Calculated properties

DFT-HSE06 run on AgAsO3 in C2/m finished: formation energy per atom = -0.90 eV per atom
DFT (LDA) run on orthorhombic Mg2LaPd2 in #69 finished: density of states N(E) averaged over approximately E_F ± 0.4 eV = 0.511 states/eV per atom
DFT-PBEsol run on orthorhombic RbKNaTiOF5 in #44 (remark: doubtful) finished: hole effective mass (harmonic mean over directions) = 3.864 m_e
DFT-r2SCAN run on trigonal BaIrAsO6 in #149 finished: V/N = 14.5 Å^3/atom